compound & case & theory & remark & ΔETS relative to the clean surface (gas-phase reference for both) [eV] \\
\hline
reaction Ir(EtCp)(cod)* → Ir(EtCp)* + cod* on Ir(111) precovered with 0.6 (EtCp) per nm² & 1.61 nm² cell, cod: 1,5-cyclooctadiene & r²SCAN+rVV10//rev-vdW-DF2 & the same calculation in rev-vdW-DF2 missed its lab check on clean surfaces' barriers; a lower path, on which other bonds change too, may exist; DFT didn't follow the whole path; it binds differently on the clean surface; the clean surface's value is doubtful & 0.49 \\
SiH(CH₃)₃(a) → SiH(CH₃)₂(a) + CH₃(a) on Mo(110) precovered with 2.9 × 10¹⁴ (CH₃)₃CN/cm² & 1.75 nm² cell & r²SCAN+rVV10//rev-vdW-DF2 & the same calculation in rev-vdW-DF2 missed its lab check on clean surfaces' barriers; only an estimate, as no saddle converged; the clean surface's cell may differ in width & 0.29 \\
bond cleavage in CH₃OH* to yield CH₂OH* and H* on Rh(211) with an acetylacetonate adlayer of 1.7 ligands nm⁻² & 1.78 nm² cell, acac: acetylacetonate & r²SCAN+rVV10//rev-vdW-DF2 & the same calculation in rev-vdW-DF2 missed its lab check on clean surfaces' barriers; the barrier may be too high, as the path starts above the reactants' lowest state; the slab's lower magnetic state isn't used; the clean surface's cell may differ in width & 0.10 \\
the reaction Zn(C2H5)2* → Zn(C2H5)* + C2H5* on Ru(0001) precovered with 15.7 Zn per nm² & 1.02 nm² cell & rev-vdW-DF2 & this method missed its lab check on clean surfaces' barriers; the clean surface's value is doubtful & 0.85 \\
surface reaction Si₂H₆* → SiH₃SiH₂* + H* over NiSi(111) (Ni/Si termination) at an iPr-dad coverage of 0.6 per nm² & 1.54 nm² cell, iPr-dad: 1,4-diisopropyl-1,4-diazabutadiene & RPBE//rev-vdW-DF2 & the clean surface's value is doubtful; the clean surface's cell may differ in width & 0.20 \\